Calculated properties

* triclinic SnHg₂Cu₂O₅ in No. 1: r²SCAN+rVV10 ΔEf -0.93 eV/atom
* Mg4CdS5 in I-4m2: r²SCAN ΔEf -1.48 eV/atom
* Hg3Bi2P4 in Cm: r²SCAN+rVV10 ΔEf 0.03 eV/atom
* monoclinic WTaAlO₇ in No. 14, no spin: r²SCAN+rVV10 ΔEf -2.86 eV/atom
* tetragonal W₃Ge in No. 133, no spin: r²SCAN ΔEf 0.25 eV/atom
* tetragonal Al₂GaNi₄ in No. 139: r²SCAN ΔEf -0.49 eV/atom
* Sr3Fe2Sc2As2O5 in I4/mmm: r²SCAN ΔEf -2.50 eV/atom
* monoclinic Ta₅Ge in No. 10: r²SCAN ΔEf -0.15 eV/atom
* monoclinic CoSr₂Se₄ in No. 14: r²SCAN ΔEf -1.39 eV/atom
* HfTi3Fe2Pd3Sn4 in P42mc: r²SCAN ΔEf -0.51 eV/atom
* Ga2MoSe6 in P1: r²SCAN+rVV10 ΔEf -0.52 eV/atom
* orthorhombic Fe₂Mn₂Cd₃Li₅Rb₇Se₁₄ in No. 22: r²SCAN+rVV10 ΔEf -1.15 eV/atom
* KAg(NO3)F in Imm2: r²SCAN ΔEf -1.06 eV/atom
* TiRuO4 in I41/a: r²SCAN+U ΔEf -2.25 eV/atom
* monoclinic Ti₂GaSiN₅ in No. 14: r²SCAN ΔEf -1.25 eV/atom
* orthorhombic MnSiN₂ in No. 33: r²SCAN ΔEf -1.04 eV/atom
* rhombohedral NiSi₉ in No. 166: r²SCAN ΔEf -0.08 eV/atom
* tetragonal V₅Ta₄B₈ in No. 87: r²SCAN ΔEf -0.78 eV/atom
* SOCl2 in P21/c: HSE06+D3 ΔEf -0.63 eV/atom
* TiGeMoO6 in Pc: HSE ΔEf -2.24 eV/atom
* Na2MgMn2P2F2 in I4/mmm: r²SCAN ΔEf -1.75 eV/atom
* orthorhombic Ba₃TeS₂ in No. 62: r²SCAN ΔEf -2.29 eV/atom
* tetragonal MoZrAlS₅ in No. 119: r²SCAN+rVV10 ΔEf -1.34 eV/atom
* triclinic MoV₂O₇ in No. 2: r²SCAN+U+rVV10 ΔEf -2.21 eV/atom
* triclinic WNa₄Se₄S in No. 2: r²SCAN ΔEf -0.95 eV/atom
* Pb2F3 in P21/m: r²SCAN+rVV10 ΔEf -2.30 eV/atom
* monoclinic InSbO₃ in No. 14: r²SCAN+rVV10 ΔEf -1.65 eV/atom
* triclinic ScLaSr₂O₅ in No. 1: r²SCAN ΔEf -3.40 eV/atom
* orthorhombic IrRu₃O₈ in No. 71: r²SCAN ΔEf -1.14 eV/atom
* La4Ga2SbP in Amm2: SCAN ΔEf -1.10 eV/atom
* triclinic Ta₂Sn₄Zr₂O₁₃ in No. 1: r²SCAN ΔEf -2.59 eV/atom
* orthorhombic Ga₄BaC₅ in No. 63: r²SCAN+rVV10 ΔEf 0.04 eV/atom